At the PW6B95-D3(BJ)//ωB97X-D3(BJ) level, the reactant complex of the gas-phase oxidative addition MoHCp(CO)2 + SiH2Cl2 → MoH(SiH2Cl)CpCl(CO)2 (singlet) (remark: not checked against measurements) shows a H(298 K) − ΣH(free reactants, 298 K) of -165.5 kJ mol⁻¹.
According to PW6B95-D3(BJ)//ωB97X-D3(BJ), the reactant complex (RC) for the ligand-exchange reaction ReCl5 + Zn(C2H5)2 → Re(C2H5)Cl4 + Zn(C2H5)Cl in the gas phase (triplet) (remark: not checked against measurements; strong spin-orbit coupling is left out) has a H(298 K) − ΣH(free reactants, 298 K) of -28.0 kJ mol⁻¹.
At the PBE0-D3(BJ)//ωB97X-D3(BJ) level, the post-reaction complex of the abstraction MoCl4 + GeH3 → MoCl3 + GeH3Cl in the gas phase (quartet) (remark: not checked against measurements) shows a H(298 K) − ΣH(free reactants, 298 K) of -96.6 kJ mol⁻¹.
At the ωB97M-V//ωB97X-D3(BJ) level, an intermediate of the gas-phase ligand exchange RhCl3 + Ga(CH3)3 → Rh(CH3)Cl2 + Ga(CH3)2Cl (singlet, with both the old and the new bonds) (remark: not checked against measurements; a ground state's spin is unsure) shows a H(298 K) − ΣH(free reactants, 298 K) of -133.7 kJ mol⁻¹.
At the PW6B95-D3(BJ)//ωB97X-D3(BJ) level, the reactant complex of the gas-phase ligand exchange TaH2(CH3O)3 + BH3 → TaH3(CH3O)2 + BH2OCH3 (singlet) (remark: not checked against measurements) shows a H(298 K) − ΣH(free reactants, 298 K) of -183.2 kJ mol⁻¹.
According to r2SCAN-D4//ωB97X-D3(BJ), the reactant complex (RC) for the ligand-exchange reaction Mo(CH3)F5 + Al(CH3)3 → Mo(CH3)2F4 + Al(CH3)2F in the gas phase (singlet) (remark: not checked against measurements) has a H(298 K) − ΣH(free reactants, 298 K) of -46.5 kJ mol⁻¹.
At the ωB97M-V//ωB97X-D3(BJ) level, the reactant complex of the gas-phase abstraction Nb(CH3)3Cl2 + CH3 → Nb(CH2)(CH3)2Cl2 + CH4 (doublet) (remark: not checked against measurements) shows a H(298 K) − ΣH(free reactants, 298 K) of -2.4 kJ mol⁻¹.
At the ωB97M-V//ωB97X-D3(BJ) level, an intermediate of the gas-phase ligand exchange Pt(MeCp)(CH3)3 + Al(C2H5)3 → Pt(C2H5)(MeCp)(CH3)2 + Al(C2H5)2(CH3) (singlet, with both the old and the new bonds) (remark: not checked against measurements) shows a H(298 K) − ΣH(free reactants, 298 K) of 40.2 kJ mol⁻¹.